According to r2SCAN+rVV10, MgScZr [P4/nmm] has an average volume per atom of 23.2 Å^3/atom.
According to r2SCAN, KHf$_2$N$_3$ [P$\bar{3}$m1] has a mass per unit volume of 8.799 g/cm³, a mean nearest-neighbour distance of 2.272 angstrom, a length of lattice vector a of 3.250 angstrom, a unit-cell edge length c of 9.040 angstrom and an avg. NN distance at the K site (6 neighbors) of 2.850 angstrom.